With r²SCAN, we obtain for C<sub>2</sub>N<sub>2</sub> [Pbca] a formation energy per atom of 0.73 eV per atom. With r²SCAN, we obtain for calcite-type VBO<sub>3</sub> a formation energy per atom of -2.65 eV per atom.